Simulation summary

Task: estimate the r2SCAN result for In3Rh2Zr3 (space group P-62m).
Answer: compression modulus 127 GPa